DFT results

Q: What does HSE06 give for the (11-20) face of InBP2 in R3m, rhombohedral (9.1 Å thin film) (remark: doubtful: this k-mesh is coarse for a metal)?
A: The conduction band minimum below the vacuum level is 4.1 eV.

Task: estimate the LAK result for the (100) face of Ge2Si3 in C2/c, monoclinic (H-terminated 8.7 Å slab).
Answer: conduction band minimum below the vacuum level 3.1 eV

Q: What does r2SCAN give for the (11-20) face of potassium hexafluorophosphate in R-3, rhombohedral (3.7 Å thin film)?
A: The conduction band minimum below the vacuum level is 1.0 eV.

Task: estimate the HSEsol result for the (110) surface of In2SnBr2I2 in C2/m (12.4 Å film).
Answer: conduction band minimum below the vacuum level 3.6 eV